Simulation summary

## alpha-phase Al₂O₃ with a clean exposed (0001) plane, ordered monolayer of the alcohol C10H5F17O (R-OH → RO* + H*, R = 1H,1H,2H,2H-perfluorodecyl, H* on a surface anion)
optB88-vdW on rev-vdW-DF2 geometries results
remark: this kind of calculation missed its lab check; at one density or more, a surface atom has sunk, which raises the work function, and another form may be as low
packing density with the lowest energy per molecule among 2.04, 2.56 and 3.41: 2.04 molecules/nm²

## pristine m-HfO₂(1̄11), ordered monolayer of the alcohol C18H38O (R-OH → RO* + H*, R = octadecyl, H* on a surface anion)
r2SCAN+rVV10 on rev-vdW-DF2 geometries results
remark: this kind of calculation missed its lab check; at one density or more, protons moved, so the layer isn't quite the equation's product
packing density with the lower energy per molecule (2.29 vs. 4.58): 2.29 molecules/nm²

## clean Cu₂O(111) surface, ordered monolayer of the alcohol C12H26O (R-OH → RO* + H*, R = dodecyl, H* on a surface anion)
rev-vdW-DF2 results
remark: this kind of calculation missed its lab check; a non-stoichiometric surface may be more stable; at one density or more, not every molecule is bonded to the surface; at one density or more, protons moved, so the layer isn't quite the equation's product; at one density or more, includes a rearrangement of the surface
packing density with the lower energy per molecule (3.23 vs. 4.84): 3.23 molecules/nm²

## bare Mo(110), ordered monolayer of the phosphonic acid C12H24F3O3P (R-PO(OH)2 → RPO3H* + ½ H2, R = 12,12,12-trifluorododecyl)
r2SCAN+rVV10 on rev-vdW-DF2 geometries results
remark: this kind of calculation missed its lab check
packing density with the lowest energy per molecule among 3.58, 4.09 and 4.77: 4.77 molecules/nm²

## pristine Cu(100), ordered monolayer of the alkyne C20H38 (R-C≡CH → RCC* + ½ H2, R = octadecyl)
r2SCAN+rVV10 on rev-vdW-DF2 geometries results
remark: this kind of calculation missed its lab check
packing density with the lowest energy per molecule among 3.94, 4.51 and 5.26: 3.94 molecules/nm²

## clean TiN(100) surface, ordered monolayer of the thiol C18H38S (R-SH → RS* + ½ H2, R = octadecyl)
optB88-vdW on rev-vdW-DF2 geometries results
remark: this kind of calculation missed its lab check
packing density with the lowest energy per molecule among 3.2, 3.74 and 4.48: 4.48 molecules/nm²

## pristine m-ZrO₂(1̄11), ordered monolayer of the thiol C18H38S (R-SH → RS* + H*, R = octadecyl, H* on a surface anion)
BEEF-vdW on rev-vdW-DF2 geometries results
remark: this kind of calculation missed its lab check; at one density or more, protons moved, so the layer isn't quite the equation's product
packing density with the lower energy per molecule (2.25 vs. 4.51): 2.25 molecules/nm²

## hydroxylated α-cristobalite SiO₂(101) with 4.9 OH/nm² as single silanols, ordered monolayer of the silanetriol C12H12O3Si (O-H* + R-Si(OH)3 → O-Si(OH)2R* + H2O, R = biphenyl-4-yl)
BEEF-vdW on rev-vdW-DF2 geometries results
remark: this kind of calculation missed its lab check; the silanes aren't cross-linked; at one density or more, includes a rearrangement of the surface
packing density with the lower energy per molecule (2.45 vs. 4.9): 2.45 molecules/nm²